DFT results

When Ru$_{2}$GeSn in P4/mmm is calculated with HSE06, the E$_{form}$ is -0.29 eV/atom.
When AlPS$_{2}$Se$_{2}$ in P1 is calculated with PBEsol+D3, the calculated bandgap is 1.74 eV.
We ran r²SCAN+D4 on MgCd$_{3}$STe$_{3}$ in R3m and found that its V/N is 31.9 Å^3/atom.
When Mo$_{2}$IrRh in Cmmm is calculated with r2SCAN, the resistivity ρ at 300 K is 7.1 μΩ cm.